First-principles data

Compound & Symmetry & Theory & Remark & Formation enthalpy [eV atom⁻¹] \\
\hline
SnGe$_2$C & P3m1, #156 & vdW-DF & - & 0.46 \\
SrFe$_2$TiO$_6$ & R32, #155 & BLYP & not the ground state & -2.18 \\